At the TM level, Ir<sub>Li</sub> in lithium niobite (LiNbO<sub>2</sub>) (25% Ir-doped) (remark: doubtful: the moment doesn't fit the electron count, so bands are partly filled on this k-mesh) shows a total spin moment m<sub>s</sub> of the cell of 1.849 μ_B and a maximum local spin moment of 1.624 μ_B.